DFT results

NbHfGe4 in F222, No. 22, -1.5% equibiaxial strain in (001) by DFT-PBE → V/N 16.8 Å³/atom
Sn8SSe5Te2 in Pm by rev-vdW-DF2 → V/N 28.5 Å³/atom